Within optB88-vdW//rev-vdW-DF2, CH4_ads on nickel (111) (remark: the same calculation in rev-vdW-DF2 missed its lab check) is found to have an adsorption energy, with more negative values meaning stronger binding of -0.17 eV.